DFT results

crystal; system; method; remark; initial-state chemical shift of the O 1s binding energy from its mean in the defect-free film [eV]; ΔE_B(O 1s, initial state) with respect to the same site in the defect-free cell [eV]
InGaZnO4 (amorphous, low density, 4.75 g/cm³); "O atom (bonded to 2 In and 1 Zn; 3.09 Å from the defect) at an O vacancy holding one H (charge -1; as H on metal; the missing O was bonded to 2 In and 1 Ga; nearest metals Ga at 1.9 Å, In at 2.0 Å, In at 3.1 Å, Zn at 3.1 Å and In at 3.8 Å)"; DFT-r2SCAN; "not checked against measurements; a learned potential made the glass; it may ionize in a larger cell; metals trap two of the electrons, and in HSE06 such forms are almost never as stable as charge +1; without the cell's charged background, about 0.2 eV higher per unit of positive charge; with the core hole its sign may differ"; -0.08; 0.21